Computed values

Compound	Space group	System	Method	Remark	Result
CsMnBiCl6	P312	(11-20) slab, 13.7-Å-thick slab	AM05	doubtful: it includes the strain energy of another functional's geometry	E_surf 0.15 J/m²
Ni3Pd3C2	C2	-	PET-OMat-S (machine-learned potential)	-	bulk modulus B_0 174 GPa